DFT results

a-Hf0.63Al0.37O1.81
functional: r²SCAN
remark: a learned potential made the glass
εs: 15.6

a-Si0.71Ge0.29Ox
functional: r2SCAN with HSE06's shift
remark: a learned potential made the glass
theoretical optical band gap (Tauc): 6.08 eV
index of refraction at 633 nm: 1.496

a-Hf0.57La0.32Al0.11O1.78
functional: r2SCAN with HSE06's shift
remark: a learned potential made the glass
theoretical optical band gap (Tauc): 5.49 eV
index of refraction at 633 nm: 2.039

a-Zr0.43Si0.29Y0.28O1.86
functional: r2SCAN+rVV10
remark: a learned potential made the glass
density ρ: 4.534 g/cm3
elastic modulus: 112 GPa
average cation coordination number: 5.78
average nearest-neighbor bond length: 2.092 Å
formation energy E_f: -3.51 eV per atom

amorphous silicon aluminum oxynitride (Al/(Si+Al) = 0.22, N/(N+O) = 0.64)
functional: r2SCAN with HSE06's shift
remark: a learned potential made the glass
theoretical optical band gap (Tauc): 5.05 eV
index of refraction at 633 nm: 1.869

a-Zr0.58Ta0.42O2.21
functional: r2SCAN with HSE06's shift
remark: a learned potential made the glass
theoretical optical band gap (Tauc): 4.83 eV
index of refraction at 633 nm: 2.174

a-Ge0.47Te0.27Se0.26
functional: r2SCAN with HSE06's shift
remark: a learned potential made the glass
index of refraction at 1550 nm: 4.070

a-Se0.59As0.31Te0.1
functional: r2SCAN+rVV10
remark: a learned potential made the glass
density ρ: 4.579 g/cm3
elastic modulus: 14.4 GPa
average coordination number: 2.33
average nearest-neighbor bond length: 2.456 Å
formation energy E_f: -0.00242 eV per atom

a-Si0.37B0.34P0.29O1.98
functional: r2SCAN with HSE06's shift
remark: a learned potential made the glass
theoretical optical band gap (Tauc): 7.83 eV
index of refraction at 633 nm: 1.490

a-Hf0.67Sr0.33O1.67
functional: r2SCAN with HSE06's shift
remark: a learned potential made the glass
theoretical optical band gap (Tauc): 5.50 eV
index of refraction at 633 nm: 1.971

amorphous Y55Si38Al7 oxynitride with 11% N
functional: r2SCAN+rVV10
remark: a learned potential made the glass
density ρ: 4.130 g/cm3
elastic modulus: 100 GPa
average cation coordination number: 5.35
average nearest-neighbor bond length: 2.102 Å
formation energy E_f: -3.27 eV per atom

a-Ti0.51Nb0.49O2.24
functional: r2SCAN+rVV10
remark: a learned potential made the glass
density ρ: 4.210 g/cm3
elastic modulus: 91.7 GPa
average cation coordination number: 5.59
average nearest-neighbor bond length: 1.949 Å
formation energy E_f: -3.05 eV per atom

a-Si-C (42 at.% C, balance Si, density 2.658 g/cm³)
functional: r2SCAN with HSE06's shift
remark: a learned potential made the glass; this method failed a lab check: refractive index
index of refraction at 633 nm: 3.286

a-Y0.54Si0.27Ti0.12Hf0.07O1.73
functional: r²SCAN
remark: a learned potential made the glass
εs: 14.0

amorphous silicon aluminum oxynitride (Al/(Si+Al) = 0.13, N/(N+O) = 0.23)
functional: r²SCAN
remark: a learned potential made the glass
energy of formation: -2.41 eV per atom

a-Al0.34Hf0.33Si0.33O1.83
functional: r²SCAN
remark: a learned potential made the glass
εs: 9.60

a-In0.88Si0.12O1.56
functional: r2SCAN with HSE06's shift
remark: a learned potential made the glass
index of refraction at 633 nm: 2.039

amorphous silicon strontium aluminum oxynitride (Sr/(Si+Sr+Al) = 0.3, Al/(Si+Sr+Al) = 0.19, N/(N+O) = 0.19)
functional: r²SCAN
remark: a learned potential made the glass
εs: 8.57

amorphous silicon-boron-nitrogen-hydrogen (33 at.% Si, 26 at.% B, 19 at.% N and 22 at.% H, density 2.500 g/cm³)
functional: r2SCAN+rVV10
remark: a learned potential made the glass
elastic modulus: 174 GPa
average coordination number: 4.22
average nearest-neighbor bond length: 1.882 Å
formation energy E_f: -0.194 eV per atom
calculated pressure: 5.9 GPa

Fe-Si-Ta-Zr metallic glass (20 at.% Si, 10 at.% Ta and 10 at.% Zr, balance Fe)
functional: r²SCAN
remark: a learned potential made the glass
density ρ: 8.115 g/cm3
average coordination number: 12.3
average nearest-neighbor bond length: 2.676 Å
formation energy E_f: -0.113 eV per atom

a-Bi0.44Si0.4Pb0.16O1.62
functional: r2SCAN+rVV10
remark: a learned potential made the glass
density ρ: 6.480 g/cm3
elastic modulus: 52.3 GPa
average cation coordination number: 4.80
average nearest-neighbor bond length: 2.111 Å
formation energy E_f: -2.10 eV per atom

a-Te0.72Ge0.16Se0.12
functional: r2SCAN with HSE06's shift
remark: a learned potential made the glass; this method failed a lab check: Tauc gap, between like materials
theoretical optical band gap (Tauc): 0.740 eV

amorphous silicon calcium oxynitride (Ca/(Si+Ca) = 0.23, N/(N+O) = 0.75)
functional: r2SCAN with HSE06's shift
remark: a learned potential made the glass
theoretical optical band gap (Tauc): 4.75 eV
index of refraction at 633 nm: 1.945

a-Se0.51Si0.29As0.2
functional: r2SCAN with HSE06's shift
remark: a learned potential made the glass; this method failed a lab check: Tauc gap, between like materials
theoretical optical band gap (Tauc): 2.11 eV